DFT results

crystal; space group; system; method; remark; result; expt.
bcc Fe(110) surface; Im-3m, no. 229; 3.9 Å film; LDA; doubtful: it includes the strain energy of another functional's geometry; surface formation energy 3.17 J/m²; Fe (α (bcc), Im-3m): mean surface energy 2.2 J/m²
Ga2Al2Sb3As; Fmm2; -; r2SCAN; doubtful: it includes the strain energy of another functional's geometry; formation energy from the elements -0.31 eV per atom; -
Al2Cu(100) surface; C2/m, no. 12; 8.0 Å film; PBEsol; -; "mean distance to the closest neighbouring atom 2.542 Å; film thickness measured between the outermost atomic centers 6.931 Å; separation of the closest pair of atoms 2.476 Å"; -
cubic InP(110) surface; F-43m, no. 216; 6.3 Å film; PBE; -; E_vac − E_VBM 5.22 eV; ionisation energy 5.77 eV (single crystal, (110) face, 1x1 surface)
Ba2I2O; Ibam, no. 72; Te atom occupying an I lattice site, 25% Te; PBE; -; total spin magnetic moment of the cell 1 Bohr magnetons; -
Al9BaFe2; P6/mmm, no. 191; neutral Al vacancy (10-fold site), 24-atom cell, from the pure elements; MS2; doubtful: it includes the strain energy of another functional's geometry; formation energy 2.18 eV; -
MoSeTe; C2/m; -; rev-vdW-DF2; -; V/N 23.2 Å³ per atom; -
sphalerite-type CdTe(110) surface; -; 11.4 Å film; HSE06@PBE; -; electron affinity χ 3.58 eV; CdTe (zinc blende, F-43m): electron affinity 4.3 eV
AsGa3PSb; P3m1, no. 156; -; PBEsol; without LO-TO splitting; top zone-centre optical mode 348 cm-1; -
CrB-type SiSr(001) surface; Cmcm, no. 63; 8.1 Å film; PBE; -; work function Φ 2.95 eV; -
LiNaNbO6Ta; R3, no. 146; -; SCAN; -; hole effective mass (harmonic mean over directions) 2.829 m_0; -
Cd2F6Hg; Immm, no. 71; -; HSE06@PBE; -; calculated lowest direct band-gap energy E_dir 4.006 eV; -